First-principles data

formula; system; method; remark; stable charge across the gap of amorphous InGaZn4O7 [e]
V_O + 2 H near the a-HfO2/a-InGaZn4O7 interface; 2.7 Å into the a-InGaZn4O7 from interface 1; DFT (r2SCAN); "one site in one model; shallow levels aren't counted; the passivant doesn't stay bonded at the defect"; 4
V_O with added F near the a-Al2O3/a-InGaZn4O7 interface; 0.7 Å into the a-Al2O3 from interface 1; hybrid DFT (HSE06); "one site in one model; shallow levels aren't counted"; 1